Simulation summary

LaO$_6$SbZr [P312, #149] / DFT (PBEsol) / lowest q = 0 optical phonon frequency ν$_{opt}$ (minus sign if imaginary): 90.55 cm^-1 / ε$_∞$ (isotropic average): 4.268 / orientation-averaged phonon thermal conductivity at 300 K: 5.052 W/(m·K) / in-plane (⊥ c) lattice thermal conductivity at 300 K: 5.413 W/(m·K) / κ$_{ph}$ ∥ c at 300 K: 4.330 W/(m·K) / directionally averaged lattice thermal conductivity at 300 K without isotope scattering: 5.068 W/(m·K)
Al$_2$NiPdTa$_2$ [C2/m, #12] / DFT (PBEsol) / lowest q = 0 optical phonon frequency ν$_{opt}$ (minus sign if imaginary): 81.22 cm^-1
ordered In$_{0.5}$Al$_{0.5}$Se [C2/m, #12] / PET-OMAD-S (machine-learned potential) / lowest q = 0 optical phonon frequency ν$_{opt}$ (minus sign if imaginary): 36.45 cm^-1
Rh3Ag2Sb [P-3m1] / SevenNet-l3i5 (machine-learned potential) / lowest q = 0 optical phonon frequency ν$_{opt}$ (minus sign if imaginary): 66.37 cm^-1
BiO$_6$ScZn$_2$ [R3, #146] / SevenNet-0 (machine-learned potential) / lowest q = 0 optical phonon frequency ν$_{opt}$ (minus sign if imaginary): 73.32 cm^-1
GeHfSe$_4$ [I4$_1$/a, #88], under uniaxial strain of +2.4% in the [100] direction / DFT (PBEsol) / lowest q = 0 optical phonon frequency ν$_{opt}$ (minus sign if imaginary): 48.88 cm^-1
Nb$_3$S$_7$SeSn [P3m1, #156] / rVV10 / lowest q = 0 optical phonon frequency ν$_{opt}$ (minus sign if imaginary): -41.77 cm^-1
hcp Al [P63/mmc], -1.6% uniaxial strain along [0001] / DFT-LDA / lowest q = 0 optical phonon frequency ν$_{opt}$ (minus sign if imaginary): 154.9 cm^-1
Li$_2$NaSb [Amm2, #38] / DFT (PBEsol) / lowest q = 0 optical phonon frequency ν$_{opt}$ (minus sign if imaginary): 15.74 cm^-1
wurtzite indium monoantimonide, +1.5% axial strain along [0001] at fixed cross-section / DFT (PBEsol) / lowest q = 0 optical phonon frequency ν$_{opt}$ (minus sign if imaginary): 30.38 cm^-1
BeZn4Se2Te3 [Cm] / r2SCAN meta-GGA / lowest q = 0 optical phonon frequency ν$_{opt}$ (minus sign if imaginary): 49.27 cm^-1
weberite-type La$_3$O$_7$Ta [Cmcm, #63], under uniaxial strain of -2% in the [010] direction / r2SCAN meta-GGA / lowest q = 0 optical phonon frequency ν$_{opt}$ (minus sign if imaginary): 41.01 cm^-1 / ε$_∞$ (isotropic average): 4.503 / long-wavelength index of refraction (isotropic average): 2.122
ordered TiVGe$_{0.5}$Si$_{0.5}$ [P4mm, #99] / MACE-MPA-0 (machine-learned potential) / lowest q = 0 optical phonon frequency ν$_{opt}$ (minus sign if imaginary): 133.7 cm^-1
ordered ZnS$_{0.4}$Se$_{0.4}$Te$_{0.2}$ [R3m, #160], (10$\bar{1}$0) biaxial strain, ε = -1.5% / DFT (PBEsol) / lowest q = 0 optical phonon frequency ν$_{opt}$ (minus sign if imaginary): 32.18 cm^-1
AsCuGeP [R3m, #160] / DFT (PBEsol) / lowest q = 0 optical phonon frequency ν$_{opt}$ (minus sign if imaginary): 67.07 cm^-1 / phonon-induced electrical resistivity parallel to the basal plane at 300 K: 28.97 μΩ-cm / phonon-induced electrical resistivity in the c direction at 300 K: 41.47 μΩ-cm / λ$_e$-ph: 0.496 / electron mean free path at 300 K: 7.291 nm
Cd$_3$K$_6$O [C2/m, #12] / HSE06 hybrid DFT / lowest q = 0 optical phonon frequency ν$_{opt}$ (minus sign if imaginary): 13.78 cm^-1
AuCdCsSe$_2$ [Cmme, #67], (001) biaxial strain, ε = -0.75% / r2SCAN meta-GGA / lowest q = 0 optical phonon frequency ν$_{opt}$ (minus sign if imaginary): 34.07 cm^-1 / ε$_∞$ (isotropic average): 5.162 / long-wavelength index of refraction (isotropic average): 2.272
PtS$_6$Sn$_2$ [P$\bar{3}$m1, #164] / rev-vdW-DF2 / lowest q = 0 optical phonon frequency ν$_{opt}$ (minus sign if imaginary): 25.01 cm^-1
CuF3 [R-3c], -2.4% biaxial strain in the (10-10) plane / WC / lowest q = 0 optical phonon frequency ν$_{opt}$ (minus sign if imaginary): 156.7 cm^-1
Ca$_3$GeO$_8$Sr$_3$ [C2/m, #12] / DFT (PBEsol) / lowest q = 0 optical phonon frequency ν$_{opt}$ (minus sign if imaginary): 74.31 cm^-1 / ε$_∞$ (isotropic average): 3.704 / long-wavelength index of refraction (isotropic average): 1.925
AlMoSb [I4mm, #107] / PET-OMAD-S (machine-learned potential) / lowest q = 0 optical phonon frequency ν$_{opt}$ (minus sign if imaginary): 182.7 cm^-1
BeCd4S2Te3 [R3m] / r2SCAN meta-GGA / lowest q = 0 optical phonon frequency ν$_{opt}$ (minus sign if imaginary): 21.20 cm^-1 / orientation-averaged phonon thermal conductivity at 300 K: 2.765 W/(m·K) / in-plane (⊥ c) lattice thermal conductivity at 300 K: 3.319 W/(m·K) / directionally averaged lattice thermal conductivity at 300 K without isotope scattering: 2.807 W/(m·K)
Ag$_3$F$_7$Sn [Cm, #8] / DFT (PBEsol) / lowest q = 0 optical phonon frequency ν$_{opt}$ (minus sign if imaginary): 25.41 cm^-1
O$_4$TiW [Imm2, #44] / r2SCAN meta-GGA / lowest q = 0 optical phonon frequency ν$_{opt}$ (minus sign if imaginary): 115.2 cm^-1